| Formula | Symmetry | Method | Result |
|---|---|---|---|
| LaPdAl | P-62m | DFT (r2SCAN) | modulus of the aluminum nuclear quadrupole coupling e²Qq/h 3.76 MHz; maximum aluminum nuclear quadrupole resonance (NQR) frequency 1.10 MHz |
| monoclinic CsInP2S7 | C2, #5 | r²SCAN+rVV10 | modulus of the indium nuclear quadrupole coupling e²Qq/h 40.2 MHz; maximum indium nuclear quadrupole resonance (NQR) frequency 6.41 MHz; electric field gradient Vzz at P 3.26 ×10²¹ V/m²; electric field gradient asymmetry η at the phosphorus nucleus 0.22 |
| cubic nickel germanate (Ni2GeO4) | Fd-3m, #227 | r²SCAN+U | modulus of the germanium nuclear quadrupole coupling e²Qq/h 0.327 MHz; maximum germanium nuclear quadrupole resonance (NQR) frequency 0.055 MHz; electric field gradient Vzz at O 10.5 ×10²¹ V/m²; electric field gradient asymmetry η at the oxygen nucleus 0.00; modulus of the oxygen nuclear quadrupole coupling e²Qq/h 6.50 MHz; maximum oxygen nuclear quadrupole resonance (NQR) frequency 1.95 MHz |
| tetragonal ordered Ba0.5Ca0.5Mg | P4/mmm, #123 | DFT (r2SCAN) | modulus of the calcium nuclear quadrupole coupling e²Qq/h 1.01 MHz; maximum calcium nuclear quadrupole resonance (NQR) frequency 0.216 MHz; electric field gradient Vzz at Mg -0.09 ×10²¹ V/m²; electric field gradient asymmetry η at the magnesium nucleus 0.00; modulus of the magnesium nuclear quadrupole coupling e²Qq/h 0.454 MHz; maximum magnesium nuclear quadrupole resonance (NQR) frequency 0.136 MHz |
| tetragonal CaLaMg | I4mm, #107 | DFT (r2SCAN) | modulus of the lanthanum nuclear quadrupole coupling e²Qq/h 32.7 MHz; maximum lanthanum nuclear quadrupole resonance (NQR) frequency 7.01 MHz; electric field gradient Vzz at Mg 0.06 ×10²¹ V/m²; electric field gradient asymmetry η at the magnesium nucleus 0.00; modulus of the magnesium nuclear quadrupole coupling e²Qq/h 0.280 MHz; maximum magnesium nuclear quadrupole resonance (NQR) frequency 0.084 MHz |
| CaRu3B2 | P6/mmm | DFT (r2SCAN) | modulus of the ruthenium nuclear quadrupole coupling e²Qq/h 105 MHz; maximum ruthenium nuclear quadrupole resonance (NQR) frequency 28.2 MHz; electric field gradient Vzz at B -0.13 ×10²¹ V/m²; electric field gradient asymmetry η at the boron nucleus 0.00; modulus of the boron nuclear quadrupole coupling e²Qq/h 0.132 MHz; maximum boron nuclear quadrupole resonance (NQR) frequency 0.066 MHz |
| monoclinic KAsSeS | Cc, #9 | r²SCAN+rVV10 | modulus of the arsenic nuclear quadrupole coupling e²Qq/h 160 MHz; maximum arsenic nuclear quadrupole resonance (NQR) frequency 81.5 MHz; electric field gradient Vzz at Se -39.9 ×10²¹ V/m²; electric field gradient asymmetry η at the selenium nucleus 0.51; electric field gradient Vzz at S 17.7 ×10²¹ V/m²; electric field gradient asymmetry η at the sulfur nucleus 0.07 |
| hexagonal ZrTiAl | P63/mmc, #194 | DFT (r2SCAN) | modulus of the titanium nuclear quadrupole coupling e²Qq/h 22.7 MHz; maximum titanium nuclear quadrupole resonance (NQR) frequency 4.86 MHz; electric field gradient Vzz at Al 1.24 ×10²¹ V/m²; electric field gradient asymmetry η at the aluminum nucleus 0.00; modulus of the aluminum nuclear quadrupole coupling e²Qq/h 4.38 MHz; maximum aluminum nuclear quadrupole resonance (NQR) frequency 1.31 MHz |
| tetragonal ordered Hf0.5Ti0.5Ni2Al | P4/mmm, #123 | DFT (r2SCAN) | modulus of the titanium nuclear quadrupole coupling e²Qq/h 5.12 MHz; maximum titanium nuclear quadrupole resonance (NQR) frequency 1.10 MHz; electric field gradient Vzz at Ni -0.36 ×10²¹ V/m²; electric field gradient asymmetry η at the nickel nucleus 0.43; modulus of the nickel nuclear quadrupole coupling e²Qq/h 1.42 MHz; maximum nickel nuclear quadrupole resonance (NQR) frequency 0.731 MHz |
| tetragonal ScTaNbO6 | P42nm, #102 | DFT (r2SCAN) | modulus of the tantalum nuclear quadrupole coupling e²Qq/h 1184 MHz; maximum tantalum nuclear quadrupole resonance (NQR) frequency 253 MHz; electric field gradient Vzz at Nb 5.97 ×10²¹ V/m²; electric field gradient asymmetry η at the niobium nucleus 0.35; modulus of the niobium nuclear quadrupole coupling e²Qq/h 46.2 MHz; maximum niobium nuclear quadrupole resonance (NQR) frequency 7.62 MHz |
| monoclinic VPO4·H2O | C2/c, #15 | r²SCAN+U | modulus of the hydrogen nuclear quadrupole coupling e²Qq/h 0.175 MHz; maximum hydrogen nuclear quadrupole resonance (NQR) frequency 0.134 MHz; electric field gradient Vzz at P -1.02 ×10²¹ V/m²; electric field gradient asymmetry η at the phosphorus nucleus 0.84 |
| tetragonal Rb2NaHgF6 | I4/mmm, #139 | DFT (r2SCAN) | modulus of the sodium nuclear quadrupole coupling e²Qq/h 2.68 MHz; maximum sodium nuclear quadrupole resonance (NQR) frequency 1.34 MHz |
| C12H36Cl3CrO6S6 | R-3 | r²SCAN+rVV10 | modulus of the oxygen nuclear quadrupole coupling e²Qq/h 10.3 MHz; maximum oxygen nuclear quadrupole resonance (NQR) frequency 3.06 MHz; electric field gradient Vzz at S -21.5 ×10²¹ V/m²; electric field gradient asymmetry η at the sulfur nucleus 0.57; modulus of the sulfur nuclear quadrupole coupling e²Qq/h 36.1 MHz; maximum sulfur nuclear quadrupole resonance (NQR) frequency 19.0 MHz |
| monoclinic BaVWO6 | C2, #5 | r²SCAN+U | modulus of the vanadium nuclear quadrupole coupling e²Qq/h 7.98 MHz; maximum vanadium nuclear quadrupole resonance (NQR) frequency 1.71 MHz; electric field gradient Vzz at W -21.5 ×10²¹ V/m²; electric field gradient asymmetry η at the tungsten nucleus 0.18 |
| RbTlRuBr6 | P312 | r²SCAN+rVV10 | modulus of the bromine nuclear quadrupole coupling e²Qq/h 226 MHz; maximum bromine nuclear quadrupole resonance (NQR) frequency 119 MHz |
| Cs3(B12H12)I | R-3m | DFT (r2SCAN) | modulus of the iodine nuclear quadrupole coupling e²Qq/h 28.7 MHz; maximum iodine nuclear quadrupole resonance (NQR) frequency 8.62 MHz |